1. single Ni-for-Ti substitution 1.3 Å under the Al-terminated (110) face of γ-phase TiAl, Miller indices refer to the four-atom cell: RPBE on rescaled rev-vdW-DF2 geometries (remark: the same calculation in rev-vdW-DF2 missed its lab check on pure metals) substitution energy (Ni taken from ferromagnetic solid Ni, Ti returned to solid Ti) 0.12 eV, segregation energy (from the like site 4.2 Å deep, negative if this site is favored) -0.07 eV
2. Mg substituting for one Al atom in the top layer of Al/Sc-terminated Al3Sc(111): rev-vdW-DF2 (remark: this method missed its lab check on pure metals) substitution energy (Mg taken from solid Mg, Al returned to solid Al) 0.39 eV, segregation energy (from the like site 4.9 Å deep, negative if this site is favored) -0.19 eV
3. In in place of one Al atom 4.0 Å below the Al-terminated Al3Ti(110) surface: rev-vdW-DF2 (remark: this method missed its lab check on pure metals; not fully relaxed) substitution energy (In taken from gaseous InH3 minus 3/2 H2, Al returned to solid Al) -1.24 eV
4. substitutional Br at a top-layer Si site of the Si-terminated PtSi(011) surface, lattice parameters b < a < c, Br moves off the lattice site on relaxation: BEEF-vdW on rescaled rev-vdW-DF2 geometries (remark: the same calculation in rev-vdW-DF2 missed its lab check on pure metals; metastable, as the impurity lies lower away from the site) substitution energy (Br taken from gaseous HBr minus ½ H2, Si returned to solid Si) -0.50 eV, segregation energy (from the like site 5.1 Å deep, negative if this site is favored) -3.70 eV